Calculated properties

Q: What does r²SCAN give for Cu₈Sn₃MoSe₄S₈ (#8)?
A: The volume per atom is 20.6 Å^3/atom.

Q: What does r2SCANh give for Zn₁₂TiGe₅O₂₄ (#1)?
A: The volume per atom is 13.3 Å^3/atom.

Task: estimate the r²SCAN result for RuTaO₄ (#12) (spin polarization neglected).
Answer: volume per atom 11.2 Å^3/atom

Q: What does r2SCANh give for InAlP2 (P-4m2)?
A: The volume per atom is 22.8 Å^3/atom.

Task: estimate the optB86b-vdW result for SbS₂ (#12).
Answer: volume per atom 23.5 Å^3/atom

Q: What does r2SCAN+U give for Na32Mn7SnO32 (P1)?
A: The volume per atom is 13.5 Å^3/atom.

Q: What does r2SCAN+rVV10 give for CuHg₂BS₄ (#82)?
A: The volume per atom is 18.9 Å^3/atom.

Task: estimate the r²SCAN result for La3Ag5Zn6 (Immm).
Answer: volume per atom 20.5 Å^3/atom

Task: estimate the r2SCAN+rVV10 result for Sc₃RhAl₃Ge₂ (#189).
Answer: volume per atom 17.2 Å^3/atom

Q: What does r²SCAN give for Ca₂ZnAsN (#11)?
A: The volume per atom is 19.6 Å^3/atom.

Q: What does r²SCAN give for ZrCu₂Cd (#225)?
A: The volume per atom is 16.0 Å^3/atom.

Task: estimate the rev-vdW-DF2 result for InSbS (#12).
Answer: volume per atom 29.5 Å^3/atom

Q: What does r2SCAN+rVV10 give for Sc₆GeSe₅ (#12)?
A: The volume per atom is 20.3 Å^3/atom.

Q: What does r²SCAN give for Hf₅Si₄C (#92) (spin polarization neglected)?
A: The volume per atom is 17.1 Å^3/atom.

Task: estimate the r²SCAN result for Rb₄SrI₆ (#167).
Answer: volume per atom 48.3 Å^3/atom

Task: estimate the r2SCAN+rVV10 result for BiMgCrO₅ (#14).
Answer: volume per atom 13.5 Å^3/atom